Calculated properties

rhombohedral Zr6BI12 in R-3; r2SCAN+rVV10; nearest neighbours (Zr–B): 2.33 Å; nearest neighbours (Zr–I): 2.88 Å
tetragonal NbTiY2Ge2 in P-4m2; r2SCAN meta-GGA; magnetic moment: 0.00 μB per atom
rhombohedral FeY7Cl12 in R-3; r2SCAN+rVV10 shifted to the HSE06 gap; computed onset above band gap: 0.02 eV; onset of direct absorption at 10 per μm: 0.83 eV; direct absorption at 589 nm: 8.7 per μm; efficiency of an ideal solar cell 0.5 μm thick by direct absorption: 15.9 %
Ni3InGa2 in P6/mmm; r2SCAN meta-GGA; electrons per atom (filled shells, Ga 4s): 1.2; band centre from the Fermi level (filled shells, Ga 4s): -6.66 eV; electrons per atom (filled shells, Ga 4p): 2.3; band centre from the Fermi level (filled shells, Ga 4p): -3.69 eV
orthorhombic TiCrCuS4 in Pnma; r2SCAN meta-GGA; mean Bader basin volume (Cu): 12.5 Å³; mean Bader basin volume (Cr): 9.6 Å³; mean Bader basin volume (Ti): 9.2 Å³; mean Bader basin volume (S): 22.5 Å³
orthorhombic Ir2Y3Si3 in Cmcm; r2SCAN meta-GGA; electrons per atom (filled shells, Y 4d): 2.1; band centre from the Fermi level (filled shells, Y 4d): -2.69 eV; electrons per atom (filled shells, Ir 5d): 8.1; band centre from the Fermi level (filled shells, Ir 5d): -3.33 eV; electrons per atom (filled shells, Si 3p): 2.9; band centre from the Fermi level (filled shells, Si 3p): -3.46 eV
SrMgGaAl2 in Imm2; r2SCAN meta-GGA; states at the Fermi level: 0.24 per eV per atom
orthorhombic AlGaCuMn in Pmmm; r2SCAN meta-GGA; plasma frequency: 6.38 eV; rms Fermi velocity: 7.85 ×10⁵ m/s; resistivity times mean free path: 10.6 ×10⁻¹⁶ Ω m²; lowest plasma frequency: 6.06 eV; highest plasma frequency: 6.88 eV; resistivity times mean free path along best axis: 9.17 ×10⁻¹⁶ Ω m²
orthorhombic Al2RaS4 in Cccm; r2SCAN+rVV10; electrons per atom (filled shells, Al 3p): 1.6; electrons per atom (filled shells, S 3p): 4.9; band centre from the valence band top (filled shells, S 3p): -1.52 eV
trigonal Hg2NaCs3Cl8 in P-3m1; r2SCAN+rVV10; energy above hull: 39 meV/atom; cohesive energy: 2.78 eV/atom; density: 4.02 g/cm³; formation energy with spin-orbit coupling: -1.676 eV/atom
Ag2MnSnTe4 in I-42m, 119Sn Mössbauer spectrum; r2SCAN+rVV10; isomer shift against CaSnO3 or SnO2 (Sn): 1.97 mm/s; quadrupole splitting (Sn): -0.11 mm/s; field gradient Vzz (Sn): 1.35 ×10²¹ V/m²; field gradient's asymmetry (Sn): 0.12
tetragonal PuAg2LaO2Se2 in P4mm; HSE06 hybrid DFT; computed least direct gap: 1.94 eV
Sc2CuZn in P4/mmm; r2SCAN meta-GGA; width of hyperbolic range: 0.00 eV; mean interband ε2 from 800 to 2500 nm: 19
monoclinic Pt4RhLa7 in Cm; r2SCAN meta-GGA; electrons per atom (filled shells, Pt 5d): 8.9; band centre from the Fermi level (filled shells, Pt 5d): -3.66 eV
orthorhombic SnPdCu2 in Pmmn; r2SCAN meta-GGA; volume: 14.7 Å³ per atom
rhombohedral InPd3Sr2 in R-3m; r2SCAN meta-GGA; colour CIELAB (L*): 79; colour CIELAB (a*): 7; colour CIELAB (b*): 6; colour CIELAB (C*): 9